| compound | space group | functional | incompressibility [GPa] |
|---|---|---|---|
| HfY2CaSe6 | C2/m | r2SCAN+rVV10 | 40 |
| CaBa2O2I2 | I4/mmm | DFT (r2SCAN) | 27 |
| GaLa2O2Cl | Cmcm | r2SCAN+rVV10 | 73 |
| Al19ZrHfB42 | Pm | DFT (r2SCAN) | 194 |